First-principles data

We ran DFT-r2SCAN on Ta₆Sr₃Si₄O₂₆ (P6̄2m, hexagonal) (remark: no self-trapped carrier was found) and found that its electron self-trapping energy is 0.00 eV.